Computed values

β-Si₃N₄(0001) functionalized with NH₂ at 6.0/nm² and NH at 6.0/nm², band of the symmetric N-H stretch of hydrogen-bonded NH2 bonded to Hf and Si (one mode per cell) at the reacting site after the step N-H* + HfI4 → N-HfI3* + HI, cell covering 1.5 square nanometres
functional: rev-vdW-DF2
remark: not checked against measurements; the product may have lower forms
surface-normal component of the infrared intensity per cell: 0.1 km/mol

clean Mo(110) surface, band of the rock of CH3 bonded to C (mixed with the wag of CH2 bonded to C and Zn; the 2nd highest in wavenumber of 5 such; one mode per cell) at the reacting site after the step ZnEt2 → ZnEt* + Et*, cell covering 1.1 square nanometres
functional: PBEsol
remark: not checked against measurements; the product may have lower forms
surface-normal component of the infrared intensity per cell: 31 km/mol

bare monoclinic ZrO2(-111), band of the rock of CH3 bonded to N (the highest in wavenumber of 3 such; one mode per cell) at the reacting site after the step SiMe3(NMe2) → SiMe3* + NMe2*, 1.3 nm² cell
functional: PBEsol
remark: not checked against measurements; the product may have lower forms; rough, from few k-points
per-cell infrared absorption intensity summed over x and y in the surface plane: 2.7 km/mol

Si₀.₅Ge₀.₅(100) with OH bonded to each dimer's Si and H bonded to its Ge, alternating from side to side along the dimer row, band of the antisymmetric Si-O stretch of O bonded to two Si (one mode per cell) at the reacting site after the step O-H* + SiMe3(NMe2) → O-SiMe3* + HNMe2, cell covering 1.2 square nanometres
functional: r2SCAN+rVV10
remark: not checked against measurements; one random arrangement of the alloy; the product may have lower forms
surface-normal component of the infrared intensity per cell: 190 km/mol